Calculated properties

| formula | symmetry | method | mixing energy relative to SnS2 and SnSe2 in the Fd-3m structure [meV atom⁻¹] |
|---|---|---|---|
| SnSeS | Imma | DFT (PBEsol) | 2.750 |